Simulation summary

orthorhombic YPdAl₄ [Cmcm, no. 63]; r²SCAN; average volume of yttrium atoms by Bader partitioning: 16.2 Å³; average volume of palladium atoms by Bader partitioning: 32.1 Å³; average volume of aluminum atoms by Bader partitioning: 15.3 Å³
YbGa6 [P4/nbm]; r²SCAN; ρ: 7.28 g/cm3